With r²SCAN, we obtain for a neutral vacancy on the Cu sublattice (V(Cu)) in Nb4Cu4AgCs10SbTe20 in C2 (Cu-rich conditions) a defect formation energy of 1.21 eV.